DFT results

Hf1 Ru2 Si1 (P4/mmm, tetragonal) by PBEsol → bulk modulus 246 GPa